Calculated properties

| compound | space group | case | functional | remark | result |
|---|---|---|---|---|---|
| AgMgSc₄Zn₂ | C2/m, no. 12 | - | PBEsol | - | D(E) averaged from about 0.4 eV below to about 0.4 eV above EF 0.928 states/eV per atom |
| InNb₃ | P4/mmm, no. 123 | Ga substituting for In (GaIn), substituted fraction x = 1/8 | r2SCAN+SOC | - | D(E) averaged from about 0.4 eV below to about 0.4 eV above EF 0.619 states/eV per atom |
| O₆OsSr₃ | P1̄, no. 2 | neutral Sr monovacancy (VSr) (5-fold site), periodic cell with 30 atoms | HSE06 | doubtful: the cell, or its vacuum, may be too small for this result | D(E) averaged from about 0.4 eV below to about 0.4 eV above EF 0.120 states/eV per atom |
| Sc2NiIn | P4/mmm | neutral C interstitial, 32-atom cell | LDA | - | D(E) averaged from about 0.4 eV below to about 0.4 eV above EF 0.626 states/eV per atom |
| Mg₂Pd₅Y | I4/mmm, no. 139 | neutral Pd monovacancy (VPd) (next to 4 Mg, 6 Pd and 2 Y), periodic cell with 32 atoms | HSE06 | - | D(E) averaged from about 0.4 eV below to about 0.4 eV above EF 0.282 states/eV per atom |
| Sc2PSb | C2/m | - | SOGGA11 | - | D(E) averaged from about 0.4 eV below to about 0.4 eV above EF 0.269 states/eV per atom |
| Sc3ZnAl3Ge2 | P31m | neutral Al interstitial, 27-atom cell | PBEsol | - | D(E) averaged from about 0.4 eV below to about 0.4 eV above EF 0.469 states/eV per atom |
| AgS2 | Fmmm | Cd substituting for Ag, 1 in 10 | LDA | - | D(E) averaged from about 0.4 eV below to about 0.4 eV above EF 0.197 states/eV per atom |
| Au₂BaGa₂ | P4/nmm, no. 129 | In substituting for Ga (InGa) (4-fold site), substituted fraction x = 1/16 | HSE06 | - | D(E) averaged from about 0.4 eV below to about 0.4 eV above EF 0.442 states/eV per atom |
| C₅Ti₃V₂ | C2/m, no. 12 | - | r2SCAN | - | D(E) averaged from about 0.4 eV below to about 0.4 eV above EF 0.332 states/eV per atom; Voigt–Reuss–Hill shear modulus 211.8 GPa; Young's modulus (Voigt–Reuss–Hill average) 509.5 GPa; Voigt-Reuss-Hill Poisson ratio ν_VRH 0.203; isotropic aggregate VP 10.37 km s⁻¹; S-wave velocity of the polycrystalline material 6.329 km s⁻¹ |
| B₂Rh₂Sr | Fddd, no. 70 | C substituting for B (CB), substituted fraction x = 1/12 | r2SCAN | - | D(E) averaged from about 0.4 eV below to about 0.4 eV above EF 0.244 states/eV per atom |
| C14 Be₂W | P6₃/mmc, no. 194 | neutral Be antisite on the W site (BeW), periodic cell with 36 atoms | r2SCAN | - | D(E) averaged from about 0.4 eV below to about 0.4 eV above EF 0.246 states/eV per atom |
| h-N₃W₂ | - | S substituting for N (SN) (3-fold site), substituted fraction x = 1/24 | LDA | - | D(E) averaged from about 0.4 eV below to about 0.4 eV above EF 0.375 states/eV per atom |
| FeHTi | Pmma, no. 51 | - | r2SCAN+rVV10 | doubtful: the cells may be in different spin or electronic states, so their differences needn't come from the stated change | D(E) averaged from about 0.4 eV below to about 0.4 eV above EF 0.536 states/eV per atom |
| AlPt₂Ti | P4/mmm, no. 123 | neutral Ti monovacancy (VTi), 48-atom supercell at -1% (001) epitaxial strain | r2SCAN | - | D(E) averaged from about 0.4 eV below to about 0.4 eV above EF 0.569 states/eV per atom |
| La3Zn2Sn2 | Immm | neutral O interstitial, 35-atom cell | AM05 | - | D(E) averaged from about 0.4 eV below to about 0.4 eV above EF 0.808 states/eV per atom |
| Al₂CuPt₂Ti | P2/m, no. 10 | neutral Al monovacancy (VAl) (next to 2 Al, 2 Cu, 4 Pt and 2 Ti), periodic cell with 36 atoms | SOGGA | - | D(E) averaged from about 0.4 eV below to about 0.4 eV above EF 0.522 states/eV per atom |
| Ti6NbBi | Amm2 | Sb substituting for Bi, 1 in 4 | r2SCAN+SOC | - | D(E) averaged from about 0.4 eV below to about 0.4 eV above EF 1.132 states/eV per atom |
| ordered Hf₀.₅Zr₀.₅V₂ | F4̄3m, no. 216 | neutral Zr antisite on the vanadium site (Zr_V), periodic cell with 24 atoms | HSE06 | - | D(E) averaged from about 0.4 eV below to about 0.4 eV above EF 1.376 states/eV per atom |
| Ge₂Mg₂Y | I4/mmm, no. 139 | La substituting for Y (LaY), substituted fraction x = 1/5 | r2SCAN+SOC | - | D(E) averaged from about 0.4 eV below to about 0.4 eV above EF 0.384 states/eV per atom |
| Al₃AsN₂ | P3m1, no. 156 | neutral N monovacancy (VN) (site 1 of 4), periodic cell with 48 atoms | HSE06 | - | D(E) averaged from about 0.4 eV below to about 0.4 eV above EF 0.104 states/eV per atom |
| Cd6S5Se | Pmmm | neutral Cd vacancy (site 3 of 4), 24-atom cell | PBEsol | - | D(E) averaged from about 0.4 eV below to about 0.4 eV above EF 0.488 states/eV per atom |
| α-MoB2 | P6/mmm | neutral B vacancy, 24-atom cell | r2SCAN+rVV10 | doubtful: the average over energy may be far from the value at the Fermi level itself, and can even change the other way | D(E) averaged from about 0.4 eV below to about 0.4 eV above EF 0.435 states/eV per atom |
| MoSn₃Te₁₀V | Cm, no. 8 | - | MVS | - | D(E) averaged from about 0.4 eV below to about 0.4 eV above EF 0.516 states/eV per atom; near-EF spin polarization 16.99 %; max. atomic spin moment ms 1.574 μB |